Calculated properties

Calculations on a Zn atom (bonded to 4 O at 1.91 to 2.03 Å) in a-InGaZnO4 cooled at a rate of 270 × 10¹² K/s (defect-free, melt-quenched sample 2) with r2SCAN with semicore states (remark: such values missed their lab check; a learned potential made the glass) yield a quadrupole coupling C_Q of ⁶⁷Zn of 16.8 MHz.